Relaxed structures from a DFT study of Ge on Y's site next to Zr on Y's site in Y2O3 (Ia-3)

They can include metastable forms and reference structures, such as a clean host or a free molecule. Learned potentials proposed many of the starting structures, and made any amorphous part.

A periodic cell (GeO96Y62Zr, charge -2), relaxed in DD-r2SCAN (26.7% exact exchange):
160
Lattice="0 -10.5661 -10.5661 10.5661 0 10.5661 -10.5661 -10.5661 0" pbc="T T T"
O -1.594 -11.846 -9.417
O -4.134 -14.24 -9.297
O -6.547 -16.952 -8.964
Y -7.914 -18.52 -7.957
Y -4.937 -15.86 -7.911
Y -2.65 -13.216 -7.922
Y -0.371 -10.568 -7.905
O -6.547 -14.693 -6.869
O -4.018 -11.724 -6.898
O 1.21 -9.401 -6.92
O -4.105 -17.431 -6.526
O -1.173 -12.176 -6.549
O -9.026 -17.072 -6.439
O -3.674 -14.575 -6.429
O -1.625 -9.299 -6.441
O -6.7 -19.204 -6.347
Y -5.288 -13.211 -5.626
Y -0.002 -7.908 -5.637
Y 2.661 -10.197 -5.378
Y -2.637 -16.193 -5.266
Y -7.934 -15.511 -5.276
Y -2.648 -10.915 -5.281
Y -5.311 -18.475 -4.932
Y 0.027 -13.183 -4.949
O -1.554 -14.59 -4.153
O -3.671 -19.863 -4.113
O -6.891 -17.075 -4.07
O 1.578 -11.807 -4.093
O -3.68 -9.298 -4.125
O -1.147 -17.462 -4.007
O -6.44 -14.222 -4.01
O -4.121 -12.176 -4.046
O 1.154 -8.952 -4.033
O -1.176 -6.874 -4.021
O -3.998 -16.982 -3.653
O -9.305 -14.68 -3.671
O 1.289 -14.69 -3.706
O -1.26 -11.723 -3.705
O 4.017 -9.432 -3.652
Y -0.316 -15.861 -2.651
Y -2.626 -13.226 -2.667
Y 2.652 -13.18 -2.673
Y 5.63 -10.562 -2.65
Y 2.64 -7.926 -2.65
Y -2.641 -18.492 -2.639
Y -5.629 -15.828 -2.617
Y -7.903 -13.206 -2.596
Y -4.919 -10.58 -2.632
Y 0.343 -10.555 -2.649
Y -2.647 -7.937 -2.622
Y -0.348 -5.285 -2.647
O -1.282 -19.992 -1.603
O 1.287 -17.029 -1.615
O -3.992 -14.683 -1.595
O 4.029 -11.728 -1.601
O -1.274 -9.405 -1.606
O 1.26 -6.433 -1.591
O -6.52 -11.694 -1.547
O -1.123 -14.266 -1.29
O 1.179 -12.168 -1.274
O -3.601 -11.834 -1.282
O -4.144 -8.975 -1.25
O 6.441 -8.97 -1.261
O 4.122 -6.894 -1.25
O -1.16 -3.679 -1.266
O -1.575 -17.132 -1.165
O -6.89 -14.611 -1.188
O 3.67 -14.572 -1.178
O -9.401 -12.178 -1.211
O 6.888 -11.844 -1.16
O 1.602 -9.3 -1.154
O -1.609 -6.546 -1.156
Y 5.278 -13.214 -0.351
Y 0.019 -18.508 -0.341
Y -5.201 -13.152 -0.268
Y -0.018 -7.942 -0.343
Y 2.645 -16.198 0.004
Y -2.618 -15.526 -0.009
Y 2.648 -10.914 -0.008
Y 7.924 -10.23 -0.004
Y 2.652 -5.605 0.008
Y -2.655 -4.942 0
Y -7.877 -10.946 0.106
Y -2.711 -10.294 0.063
Y 0.027 -13.215 0.331
Y 5.278 -7.934 0.341
Y -5.319 -7.932 0.362
Y 0.001 -2.667 0.367
O -7.097 -9.072 0.87
O -6.858 -12.761 1.12
O -1.483 -11.823 1.126
O 6.888 -6.583 1.141
O 1.626 -14.573 1.161
O -4.105 -14.36 1.242
O 3.68 -9.308 1.16
O -3.668 -6.525 1.179
O 1.569 -4.039 1.235
O 1.105 -17.395 1.251
O 4.142 -12.171 1.264
O -1.144 -8.961 1.286
O 9.402 -8.976 1.265
O 1.155 -6.897 1.271
O -1.269 -14.67 1.573
O 1.309 -11.715 1.608
O 6.548 -9.425 1.603
O 4.011 -6.461 1.601
O -1.284 -4.145 1.607
O -3.965 -9.312 1.654
O 1.261 -1.251 1.755
Ge -4.992 -10.906 2.163
Y -2.726 -13.11 2.523
Y 0.325 -15.829 2.641
Y 2.651 -13.213 2.643
Y -0.322 -10.569 2.64
Y 4.936 -10.57 2.642
Y 2.641 -7.932 2.638
Y 7.916 -7.925 2.638
Y 0.336 -5.307 2.647
Y 5.616 -5.281 2.618
Y -2.623 -7.9 2.662
Zr 2.599 -2.653 2.663
O 3.935 -4.107 3.573
O -3.995 -11.681 3.72
O 1.283 -9.412 3.694
O -1.252 -6.432 3.718
O 9.263 -6.426 3.67
O 1.165 -14.218 4.019
O -1.163 -12.152 4.004
O 4.131 -8.967 4.017
O 6.421 -6.884 4.009
O 1.159 -3.678 3.974
O 3.684 -11.83 4.129
O -1.576 -9.29 4.144
O 1.61 -6.552 4.128
O 6.811 -3.99 4.106
O 3.337 -1.537 4.205
Y 5.22 -2.582 4.879
Y 0.015 -7.932 4.958
Y -2.636 -10.897 5.284
Y 2.646 -10.226 5.297
Y 7.897 -5.599 5.264
Y 2.648 -4.934 5.268
Y -0.005 -13.197 5.619
Y 5.282 -7.927 5.632
O 3.669 -6.559 6.432
O 8.957 -4.012 6.43
O 1.606 -11.834 6.46
O 4.138 -3.687 6.507
O 6.411 -1.607 6.533
O 1.17 -8.972 6.562
O -1.275 -11.732 6.892
O 4.026 -9.421 6.882
O 6.543 -6.437 6.875
Y 4.931 -5.279 7.907
Y 7.911 -2.645 7.909
Y 0.354 -10.584 7.952
Y 2.666 -7.967 7.971
O 6.544 -4.129 8.958
O 4.152 -6.852 9.282
O 1.557 -9.351 9.389

A periodic cell (GeO96Y62Zr), relaxed in r2SCAN:
160
Lattice="0 -10.6089 -10.6089 10.6089 0 10.6089 -10.6089 -10.6089 0" pbc="T T T"
O -1.607 -11.89 -9.445
O -4.13 -14.302 -9.333
O -6.585 -17.081 -9.006
Y -7.987 -18.568 -7.962
Y -4.957 -15.917 -7.961
Y -2.634 -13.261 -7.954
Y -0.331 -10.571 -7.971
O -6.575 -14.756 -6.921
O -4.018 -11.769 -6.918
O 1.262 -9.439 -6.894
O -6.487 -19.538 -6.608
O -4.147 -17.512 -6.572
O -1.127 -12.212 -6.588
O -9.014 -17.182 -6.47
O -3.687 -14.642 -6.465
O -1.62 -9.32 -6.467
Y -5.296 -13.264 -5.659
Y -0.009 -7.947 -5.639
Y -2.655 -16.264 -5.297
Y -7.953 -15.573 -5.315
Y -2.645 -10.95 -5.311
Y 2.662 -10.248 -5.288
Y -5.316 -18.561 -4.961
Y -0.002 -13.249 -4.949
O -3.694 -19.949 -4.152
O -6.918 -17.178 -4.137
O -1.603 -14.641 -4.144
O 1.594 -11.878 -4.136
O -3.687 -9.334 -4.144
O -1.157 -17.529 -4.023
O -6.447 -14.308 -4.037
O -4.148 -12.212 -4.036
O 1.136 -8.975 -4
O -1.166 -6.897 -4.024
O -4.028 -17.08 -3.684
O -9.327 -14.756 -3.703
O 1.274 -14.761 -3.682
O -1.277 -11.77 -3.699
O 4.029 -9.414 -3.67
Y -2.645 -18.579 -2.651
Y -7.94 -13.264 -2.671
Y -2.66 -13.263 -2.654
Y 2.66 -13.256 -2.661
Y -4.958 -10.599 -2.659
Y 5.649 -10.61 -2.668
Y -5.648 -15.913 -2.647
Y -0.345 -15.925 -2.644
Y 0.338 -10.603 -2.645
Y -2.651 -7.948 -2.648
Y 2.642 -7.941 -2.639
Y -0.338 -5.293 -2.646
O -1.24 -20.075 -1.601
O 1.279 -17.112 -1.616
O -4.033 -14.75 -1.614
O 4.035 -11.771 -1.616
O -6.642 -11.696 -1.61
O -1.288 -9.45 -1.598
O 1.274 -6.441 -1.581
O -1.164 -14.311 -1.279
O -9.354 -12.222 -1.265
O 1.162 -12.222 -1.277
O -4.155 -8.992 -1.275
O 6.471 -9.003 -1.276
O 4.137 -6.895 -1.256
O -1.109 -3.659 -1.251
O -6.923 -14.625 -1.155
O 3.704 -14.64 -1.16
O -3.712 -11.878 -1.173
O 6.914 -11.877 -1.157
O -1.605 -6.565 -1.157
O -1.6 -17.205 -1.143
O 1.601 -9.332 -1.147
Y 0.018 -18.596 -0.339
Y 5.313 -13.262 -0.346
Y -5.326 -13.231 -0.339
Y -0.009 -7.958 -0.34
Y 2.65 -16.262 -0.006
Y -2.662 -15.57 -0.007
Y 2.653 -10.96 -0.005
Zr -7.923 -10.944 0.012
Y -2.68 -10.263 0.011
Y 7.959 -10.265 0.006
Y 2.662 -5.633 0.024
Y -2.631 -4.947 0.012
Y -0.005 -13.262 0.338
Y 5.299 -7.961 0.344
Y -5.316 -7.963 0.35
Y 0.056 -2.602 0.373
O -6.447 -11.984 1.084
O -1.615 -11.885 1.148
O -7.021 -9.344 1.073
O 1.605 -14.64 1.151
O 3.696 -9.344 1.156
O -3.694 -6.578 1.156
O 6.885 -6.56 1.163
O 1.143 -17.511 1.263
O -4.178 -14.288 1.266
O 4.148 -12.223 1.269
O -1.179 -9 1.278
O 9.425 -8.973 1.276
O 1.156 -6.918 1.278
O 1.659 -4.013 1.304
O 1.203 -0.796 1.266
O -1.284 -14.759 1.595
O 1.272 -11.77 1.603
O -4.075 -9.443 1.618
O 6.576 -9.445 1.607
O 4.018 -6.478 1.616
O -1.241 -4.137 1.613
Y 0.334 -15.91 2.646
Y -2.663 -13.264 2.646
Y 2.652 -13.265 2.645
Y -0.353 -10.618 2.646
Y 4.965 -10.616 2.646
Y 5.618 -5.289 2.637
Y -5.7 -10.651 2.684
Y -2.68 -7.976 2.663
Y 2.648 -7.976 2.653
Y 7.943 -7.94 2.653
Y 0.317 -5.36 2.663
Ge 2.484 -2.949 2.845
O 3.891 -4.125 3.643
O -3.995 -11.77 3.659
O 1.27 -9.47 3.7
O -1.288 -6.492 3.708
O 9.322 -6.451 3.7
O 1.162 -14.305 4.022
O -1.154 -12.232 4.024
O 4.148 -9.009 4.023
O 6.44 -6.897 4.023
O 3.702 -11.889 4.139
O -1.611 -9.35 4.145
O 6.88 -4.044 4.122
O 1.143 -3.788 4.057
O 1.604 -6.619 4.162
O 3.925 -1.113 4.396
Y -0.007 -7.985 4.974
Y 5.298 -2.631 4.984
Y -2.651 -10.968 5.296
Y 2.659 -10.274 5.297
Y 7.945 -5.636 5.303
Y 2.637 -5.007 5.346
Y 0.003 -13.266 5.642
Y 5.313 -7.962 5.641
O 1.616 -11.892 6.454
O 3.706 -6.6 6.475
O 8.999 -4.023 6.468
O 1.165 -9.016 6.6
O 4.141 -3.73 6.573
O 6.493 -1.623 6.588
O -1.251 -11.766 6.916
O 4.042 -9.456 6.892
O 6.579 -6.466 6.909
Y 0.378 -10.635 7.964
Y 2.682 -7.979 7.962
Y 4.975 -5.307 7.965
Y 7.979 -2.64 7.972
O 6.602 -4.145 9.005
O 4.152 -6.911 9.335
O 1.709 -9.405 9.472

A periodic cell (GeO96Y62Zr, charge -1, net moment 1 μB), relaxed in r2SCAN:
160
Lattice="0 -10.6089 -10.6089 10.6089 0 10.6089 -10.6089 -10.6089 0" pbc="T T T"
O -1.604 -11.895 -9.454
O -4.155 -14.307 -9.335
O -6.573 -17.042 -9.004
Y -7.931 -18.615 -7.982
Y -2.665 -13.27 -7.953
Y -4.96 -15.926 -7.946
Y -0.376 -10.61 -7.935
O -6.578 -14.755 -6.905
O -4.035 -11.769 -6.92
O 1.226 -9.444 -6.943
O -4.119 -17.507 -6.561
O -1.18 -12.225 -6.573
O -9.039 -17.162 -6.467
O -3.693 -14.634 -6.453
O -1.633 -9.332 -6.462
O -6.649 -19.38 -6.432
Y 0.001 -7.944 -5.661
Y -5.311 -13.264 -5.647
Y 2.674 -10.245 -5.394
Y -2.65 -16.254 -5.284
Y -7.964 -15.575 -5.303
Y -2.663 -10.956 -5.3
Y -5.326 -18.562 -4.964
Y 0.015 -13.24 -4.966
O -1.575 -14.641 -4.157
O -3.684 -19.94 -4.132
O -6.916 -17.162 -4.111
O 1.596 -11.868 -4.127
O -3.697 -9.332 -4.137
O 1.162 -8.991 -4.051
O -1.15 -17.527 -4.018
O -6.467 -14.288 -4.028
O -4.145 -12.221 -4.043
O -1.175 -6.903 -4.037
O -4.014 -17.054 -3.674
O 1.29 -14.755 -3.719
O -9.339 -14.745 -3.689
O -1.269 -11.766 -3.708
O 4.031 -9.47 -3.676
Y -0.323 -15.922 -2.656
Y -2.641 -13.273 -2.667
Y 2.659 -13.241 -2.676
Y 0.357 -10.601 -2.67
Y 5.649 -10.604 -2.66
Y 2.655 -7.96 -2.664
Y -0.348 -5.304 -2.657
Y -2.653 -18.563 -2.646
Y -5.652 -15.906 -2.643
Y -7.943 -13.263 -2.622
Y -4.946 -10.618 -2.637
Y -2.655 -7.957 -2.645
O -1.286 -20.071 -1.607
O 1.291 -17.091 -1.618
O -4.018 -14.75 -1.6
O -6.555 -11.751 -1.561
O 4.038 -11.774 -1.609
O -1.275 -9.45 -1.612
O 1.272 -6.454 -1.601
O -1.137 -14.316 -1.284
O 1.173 -12.217 -1.281
O 6.462 -9.005 -1.268
O 4.14 -6.92 -1.263
O -1.168 -3.695 -1.274
O -1.589 -17.195 -1.159
O -6.909 -14.665 -1.192
O 3.688 -14.635 -1.181
O -9.448 -12.232 -1.225
O -3.636 -11.884 -1.231
O 6.913 -11.893 -1.168
O 1.61 -9.335 -1.163
O -4.14 -9.012 -1.246
O -1.611 -6.577 -1.161
Y 5.298 -13.267 -0.352
Y 0.013 -18.58 -0.339
Y -5.266 -13.248 -0.306
Y 0 -7.961 -0.348
Y 2.655 -16.263 0.004
Y -2.635 -15.581 -0.008
Y 2.657 -10.955 -0.007
Y -2.653 -10.297 0.004
Y 7.954 -10.27 -0.003
Y 2.661 -5.628 0.006
Y -2.667 -4.966 -0.002
Y -7.929 -11.002 0.087
Y 0.023 -13.265 0.335
Y 5.298 -7.962 0.342
Y -5.337 -7.968 0.36
Y -0.008 -2.678 0.366
O -7.043 -9.203 0.951
O -6.879 -12.794 1.123
O -1.546 -11.878 1.146
O 1.625 -14.632 1.159
O 3.692 -9.34 1.162
O -3.683 -6.575 1.178
O 6.908 -6.59 1.15
O 1.579 -4.05 1.233
O 1.13 -17.486 1.258
O -4.119 -14.36 1.262
O 4.153 -12.219 1.271
O -1.145 -8.999 1.28
O 9.439 -9.007 1.275
O 1.158 -6.92 1.278
O -1.272 -14.738 1.6
O 1.295 -11.762 1.61
O 6.574 -9.457 1.61
O 4.026 -6.475 1.608
O -1.292 -4.165 1.614
O -3.968 -9.402 1.688
O 1.266 -1.251 1.758
Ge -4.984 -10.937 2.179
Y -2.668 -13.234 2.592
Y 7.946 -7.952 2.65
Y 5.635 -5.295 2.628
Y 0.345 -15.912 2.652
Y 2.658 -13.265 2.654
Y -0.331 -10.607 2.654
Y 4.956 -10.612 2.652
Y 2.652 -7.962 2.651
Y -2.619 -7.919 2.679
Y 0.34 -5.322 2.658
Zr 2.606 -2.66 2.668
O 3.954 -4.115 3.596
O -4.017 -11.683 3.689
O 1.286 -9.452 3.708
O -1.257 -6.455 3.733
O 9.307 -6.449 3.687
O 1.163 -14.285 4.032
O -1.171 -12.212 4.025
O 4.148 -9.002 4.033
O 6.443 -6.897 4.025
O 1.168 -3.68 3.993
O 3.694 -11.881 4.147
O 1.616 -6.577 4.147
O 6.856 -3.99 4.131
O -1.582 -9.325 4.16
O 3.418 -1.485 4.153
Y 5.237 -2.597 4.903
Y 0.018 -7.959 4.983
Y -2.64 -10.929 5.319
Y 2.657 -10.269 5.317
Y 7.936 -5.628 5.291
Y 2.655 -4.956 5.293
Y 0.001 -13.254 5.648
Y 5.302 -7.958 5.653
O 1.612 -11.884 6.484
O 3.685 -6.583 6.46
O 8.995 -4.026 6.453
O 4.155 -3.694 6.532
O 6.441 -1.605 6.542
O 1.171 -9.008 6.593
O -1.281 -11.772 6.919
O 4.04 -9.459 6.914
O 6.574 -6.461 6.907
Y 4.951 -5.301 7.942
Y 7.942 -2.656 7.94
Y 0.353 -10.622 7.985
Y 2.669 -7.992 7.995
O 6.571 -4.148 8.992
O 4.17 -6.897 9.326
O 1.578 -9.38 9.445

A periodic cell (GeO96Y62Zr, charge -2), relaxed in r2SCAN:
160
Lattice="0 -10.6089 -10.6089 10.6089 0 10.6089 -10.6089 -10.6089 0" pbc="T T T"
O -1.6 -11.895 -9.457
O -4.153 -14.297 -9.333
O -6.576 -17.021 -9.001
Y -7.944 -18.598 -7.989
Y -2.661 -13.269 -7.955
Y -4.958 -15.924 -7.944
Y -0.372 -10.61 -7.937
O -6.576 -14.755 -6.897
O -4.032 -11.769 -6.926
O 1.219 -9.441 -6.947
O -4.124 -17.501 -6.555
O -1.175 -12.225 -6.577
O -9.06 -17.145 -6.464
O -3.689 -14.632 -6.453
O -1.631 -9.335 -6.465
O -6.716 -19.292 -6.382
Y -0.002 -7.94 -5.659
Y -5.31 -13.265 -5.649
Y 2.673 -10.237 -5.398
Y -2.648 -16.257 -5.288
Y -7.967 -15.574 -5.298
Y -2.659 -10.958 -5.303
Y -5.331 -18.55 -4.953
Y 0.025 -13.237 -4.97
O -1.561 -14.647 -4.172
O -3.687 -19.941 -4.132
O -6.919 -17.148 -4.091
O -4.14 -12.225 -4.061
O 1.586 -11.858 -4.113
O -3.695 -9.334 -4.144
O -1.151 -17.532 -4.022
O -6.464 -14.281 -4.025
O 1.158 -8.989 -4.049
O -1.177 -6.902 -4.035
O -4.012 -17.049 -3.667
O 1.295 -14.752 -3.72
O -9.34 -14.742 -3.686
O -1.267 -11.769 -3.72
O 4.031 -9.471 -3.667
Y -0.318 -15.925 -2.662
Y -2.636 -13.279 -2.679
Y 2.662 -13.234 -2.683
Y 0.344 -10.598 -2.661
Y 5.652 -10.604 -2.661
Y 2.651 -7.958 -2.661
Y -0.348 -5.306 -2.657
Y -2.652 -18.567 -2.65
Y -5.651 -15.892 -2.628
Y -7.935 -13.26 -2.608
Y -4.939 -10.622 -2.643
Y -2.656 -7.97 -2.634
O -1.288 -20.075 -1.609
O 1.293 -17.095 -1.622
O -4.007 -14.743 -1.602
O 4.042 -11.773 -1.607
O -6.548 -11.741 -1.554
O -1.281 -9.446 -1.615
O 1.267 -6.457 -1.598
O -1.127 -14.323 -1.298
O 1.181 -12.217 -1.281
O -3.615 -11.882 -1.285
O -4.162 -9.01 -1.259
O 6.465 -9.006 -1.268
O 4.141 -6.922 -1.258
O -1.161 -3.694 -1.272
O -1.583 -17.203 -1.167
O -6.919 -14.667 -1.19
O 3.685 -14.63 -1.18
O -9.44 -12.227 -1.218
O 6.916 -11.893 -1.161
O 1.609 -9.336 -1.157
O -1.616 -6.574 -1.159
Y 5.299 -13.268 -0.352
Y 0.018 -18.582 -0.341
Y -5.219 -13.206 -0.273
Y -0.018 -7.975 -0.344
Y 2.655 -16.262 0.004
Y -2.628 -15.59 -0.009
Y 2.658 -10.958 -0.007
Y 7.956 -10.272 -0.004
Y 2.662 -5.627 0.007
Y -2.665 -4.962 0
Y -7.91 -10.992 0.104
Y -2.722 -10.334 0.064
Y 0.026 -13.269 0.331
Y 5.299 -7.966 0.342
Y -5.339 -7.964 0.361
Y 0.001 -2.677 0.367
O -7.113 -9.121 0.884
O -6.875 -12.805 1.129
O -1.491 -11.872 1.13
O 6.916 -6.612 1.144
O 1.633 -14.63 1.164
O -4.125 -14.417 1.249
O 3.694 -9.344 1.162
O -3.683 -6.552 1.181
O 1.575 -4.053 1.234
O 1.109 -17.467 1.258
O 4.16 -12.22 1.271
O -1.147 -8.998 1.292
O 9.443 -9.011 1.272
O 1.157 -6.926 1.278
O -1.275 -14.734 1.577
O 1.315 -11.76 1.615
O 6.576 -9.466 1.609
O 4.025 -6.485 1.607
O -1.291 -4.163 1.614
O -3.984 -9.346 1.658
O 1.268 -1.251 1.761
Ge -5.026 -10.954 2.171
Y -2.739 -13.163 2.535
Y 2.651 -7.964 2.648
Y 7.948 -7.957 2.649
Y 5.638 -5.304 2.629
Y 0.326 -15.893 2.651
Y 2.661 -13.266 2.654
Y -0.323 -10.611 2.651
Y 4.956 -10.613 2.652
Y -2.634 -7.931 2.672
Y 0.338 -5.327 2.657
Zr 2.611 -2.66 2.677
O 3.95 -4.126 3.589
O -4.013 -11.732 3.744
O 1.29 -9.452 3.709
O -1.259 -6.454 3.733
O 9.299 -6.45 3.685
O 1.167 -14.276 4.033
O -1.165 -12.199 4.02
O 4.149 -9.003 4.031
O 6.446 -6.914 4.023
O 1.161 -3.692 3.99
O 3.698 -11.88 4.148
O 1.617 -6.581 4.146
O 6.837 -4.008 4.127
O -1.584 -9.325 4.162
O 3.361 -1.534 4.22
Y 5.243 -2.596 4.903
Y 0.014 -7.963 4.978
Y -2.646 -10.94 5.307
Y 2.656 -10.268 5.318
Y 7.929 -5.621 5.285
Y 2.658 -4.955 5.29
Y -0.006 -13.249 5.64
Y 5.304 -7.959 5.654
O 1.612 -11.883 6.484
O 3.683 -6.587 6.456
O 8.993 -4.026 6.454
O 4.155 -3.703 6.537
O 1.171 -9.007 6.591
O 6.436 -1.615 6.565
O -1.282 -11.777 6.922
O 4.04 -9.461 6.91
O 6.572 -6.461 6.903
Y 4.952 -5.3 7.939
Y 7.944 -2.655 7.942
Y 0.356 -10.626 7.984
Y 2.675 -7.998 8.002
O 6.572 -4.148 8.995
O 4.169 -6.881 9.318
O 1.566 -9.386 9.432
